Calculated properties

Within HSE06 on r2SCAN geometries, an O atom (of a hydroxyl; neighbours Zn at 1.86 Å (which has 3 O), Zn at 1.96 Å (5 O); H at 0.983 Å; 0.98 Å from the defect) at interstitial H (charge +1; as a hydroxyl; nearest metals Zn at 2.3 Å, Zn at 2.4 Å, Ga at 2.5 Å, Ga at 2.8 Å and In at 3.2 Å) in amorphous InGaZnO4 generated with a cooling rate of 270 K/ps (remark: such values missed their lab check; a learned potential made the glass) is found to have a quadrupole coupling C_Q of ¹⁷O of 6.45 MHz and a field-gradient asymmetry η of 0.34.

A surface Ir atom (bonded to 9 Ir, and to Cl of the adsorbate; 0.1 Å above the adsorbate-free surface's top heavy atom; one of 2 alike) beside intact adsorbed MoCl5 on clean (111) surface of iridium (adsorbate coverage of 0.98 per nm²) was studied in PBEsol ΔSCF on r2SCAN+rVV10 geometries (remark: its lab check passed, but had no case like this; may be in another magnetic state), where its core-level Ir 4f7/2 binding energy (from the Fermi level, calibrated to one measured line) equals 60.56 eV and its core-level Ir 4f7/2 binding-energy shift (relative to the substrate's own line) equals -0.25 eV.